With HSE06@PBE, we obtain for the (110) surface of LiGaO₂ (lithium gallate) (P4/mmm, no. 123) (6.4 Å film) an electron affinity (EA) of 4.93 eV.

Calculations on the (100) surface of Ge₃Si (P4̄m2, no. 115) (9.9 Å film, hydrogen-capped) with GGA-PBEsol yield an electron affinity (EA) of 3.48 eV.